compound & symmetry & case & functional & result \\
\hline
ordered MgGe₀.₅Si₀.₅O₃ & Cc, #9 & applied [100]–[010] shear of +1.5% & HSEsol & calculated band gap 5.4 eV \\
MoSSe & P-6m2, #187 & +1% strain along [0001], no Poisson relaxation & DFT (LDA) & energy relative to the unstrained cell 0.214 meV/atom; uniaxial stress, positive in tension 0.481 GPa \\
Nb₂V₂CN₃ & Cm, #8 & - & DFT-PBEsol & calculated band gap 0.0 eV \\
tetradymite-type Sb₂SeTe₂ & - & under biaxial strain of -0.8% in the (0001) plane & r²SCAN+D3(BJ) & energy relative to the unstrained cell 1.123 meV/atom; mean in-plane stress, positive in tension -0.701 GPa \\